{"formula": "film of trigonal Co2AlSi2 (01-11) on rhombohedral calcium hexafluoroplatinate (01-12)", "xc": "r²SCAN+rVV10 with HSE06 band edges", "remark": "this method failed a lab check: a barrier's change between two metals on one substrate", "n-type Schottky barrier [eV]": 1.41, "p-type Schottky barrier [eV]": 3.24}
{"formula": "CuAu (101)–hafnium silicate (100) interface", "xc": "r²SCAN+rVV10 with HSE06 band edges", "n-type Schottky barrier [eV]": 2.73}